Bi3 Lu1 Mo4 N12 (C2) by PET-OMAD-S (machine-learned potential) -> ΔH_f -0.20 eV/atom
Cu2 Ge1 S2 Se2 Zn1 (P1) by r2SCAN meta-GGA -> mean atomic volume 20.1 Å^3/atom